Simulation summary

Si: the Si(001) surface with 1 Cl, 3 Ge and 2 Si added, structure 83a1b3; PBEsol; E − E_initial: -0.57 eV